DFT results

a-InGaZnO (In:Ga:Zn = 3:1:2), Ga atom (bonded to 4 O; 3.60 Å from the defect) at an O vacancy (charge 0; the missing O was bonded to 2 In, 1 Ga and 1 Zn; nearest metals In at 1.7 Å, Ga at 1.8 Å, In at 2.7 Å, Zn at 2.7 Å and Ga at 3.6 Å); HSE06 on r2SCAN geometries (remark: such values missed their lab check; a learned potential made the glass); ⁷¹Ga quadrupole coupling C_Q (eQV_zz/h) 21.8 MHz
ordered Hf0.5Zr0.5O2 (Pc, No. 7), gallium incorporated on the hafnium sublattice paired with fluorine incorporated on the oxygen sublattice (Ga_Hf–F_O), polar orthorhombic phase, Hf and Zr in alternate (001) planes, charge +1, spin 1/2, on the O site with 2 Hf and 1 Zr at a mean 2.11 Å, about C1 symmetry, nucleus: Zr with 7 O at 2.02 to 2.37 Å, 2.37 Å from the atom with the most spin; PBEsol on HSE06 geometries (remark: a lower, rearranged state exists; the isotropic part lacks core polarization); axial hyperfine parameter b of ⁹¹Zr (defined by A∥ = a + 2b) 0.30 MHz
Al(111) (clean surface), ordered monolayer of the phosphonic acid C6H2F5O3P (R-PO(OH)2 → RPO3H* + ½ H2, R = pentafluorophenyl), surface density 3.63 molecules per nm², 2 in each cell; rev-vdW-DF2 (remark: this kind of calculation missed its lab check; such changes were mostly too negative; a thicker slab binds a little more weakly); work function shift relative to the uncoated surface -0.22 eV
V adatom on free-standing 1H-MoSe2 monolayer with a Mo monovacancy; rev-vdW-DF2 on r2SCAN+rVV10 geometries (remark: not checked against measurements; leaving the opening costs more); out-of-plane migration barrier through the layer, starting at the deepest site 6.05 eV
the reaction H2O* → OH* + H* on Mo(110) precovered with 1.1 PhMe per nm², 1.75 nm² cell; optB88-vdW//rev-vdW-DF2 (remark: the same calculation in rev-vdW-DF2 missed its lab check on clean surfaces' barriers; the clean surface's cell may differ in width); change in transition-state energy from the clean surface, with both energies relative to the gas 0.06 eV
germanium(II) telluride (GeTe) (R3m, No. 160), polar rhombohedral structure, uniaxial tension along [10-1-1], other stresses relaxed; DFT-r2SCAN; volume change at 1% tensile strain 0.8 %; volume change at 2.5% tensile strain 2.0 %; volume change at 5% tensile strain 4.0 %; volume change at 5.6% tensile strain 4.5 %; volume change at 6.2% tensile strain 5.0 %; volume change at 6.9% tensile strain 5.5 %
elementary step CH3CH(CH3)C(CH3)CH3* → CH3C(CH3)C(CH3)CH3* + H* at the Al/Ru-terminated (110) surface of RuAl; r2SCAN+rVV10//rev-vdW-DF2 (remark: the same calculation in rev-vdW-DF2 missed its lab check; the slab's lower magnetic state isn't used); activation energy from the adsorbed reactant 0.01 eV
monoclinic hafnium(IV) oxide (P21/c, No. 14), interstitial hydrogen paired with barium incorporated on the hafnium sublattice (H_i–Ba_Hf), charge 0, spin 1/2, about C1 symmetry, nucleus: Ba with 8 O at 2.39 to 3.22 Å and 1 H at 2.95 Å, part of the defect, 4.43 Å from the atom with the most spin; DFT-HSE06 (remark: this charge is never the stable one; the isotropic part lacks core polarization); principal ¹³⁷Ba hyperfine value (smallest in size) 58.6 MHz; principal ¹³⁷Ba hyperfine value (middle in size) 59.0 MHz; principal ¹³⁷Ba hyperfine value (largest in size) 140 MHz